DFT results

PBEsol on HSE06 geometries gives an Al–vacancy defect pair (AlSi–VC) in 3C-SiC (3C polytype, charge 0, spin 1/2, about Cs symmetry, nucleus: Si with 4 C at 1.87 to 1.89 Å, 3.02 Å from the atom with the most spin, mean of 2 alike) (remark: another electronic state than HSE06's; the isotropic part lacks core polarization) a ²⁹Si Fermi contact term of -1.86 MHz and a ²⁹Si anisotropic HFCC A_aniso (A∥ = A_iso + 2A_aniso) of 0.10 MHz.

HSE06 predicts that a Bi–vacancy defect pair (BiSi–VSi) in diamond cubic Si in Fd-3m, no. 227 (charge +1, spin 1, about Cs symmetry, nucleus: Si with 3 Si at 2.34 to 2.36 Å and 1 Bi at 2.74 Å, 4.5 Å from the atom with the most spin, mean of 2 alike) (remark: the ground state is unsure; the isotropic part lacks core polarization) has a ²⁹Si Fermi contact term of -29.0 MHz and a ²⁹Si anisotropic HFCC A_aniso (A∥ = A_iso + 2A_aniso) of -7.14 MHz.

r²SCAN on HSE06 geometries gives a Ge–S defect pair (GeSi–SO) in alpha-quartz SiO2 (charge +1, spin 1/2, about C1 symmetry, nucleus: Si with 3 O at 1.58 to 1.59 Å and 1 S at 2.18 Å, 2.18 Å from the atom with the most spin) (remark: the isotropic part lacks core polarization) a ²⁹Si Fermi contact term of 21.0 MHz and a ²⁹Si anisotropic HFCC A_aniso (A∥ = A_iso + 2A_aniso) of 0.59 MHz.

HSE06 predicts that a N–Si defect pair (NO–SiZr) in baddeleyite (ZrO2) (charge 0, spin 1/2, on the O site with 4 Zr at a mean 2.21 Å, about C1 symmetry, nucleus: Si with 3 O at 1.65 to 1.70 Å and 1 N at 1.77 Å, part of the defect, 1.77 Å from the atom with the most spin) (remark: this charge is never the stable one; the isotropic part lacks core polarization) has a ²⁹Si Fermi contact term of 39.4 MHz and a ²⁹Si anisotropic HFCC A_aniso (A∥ = A_iso + 2A_aniso) of 0.96 MHz.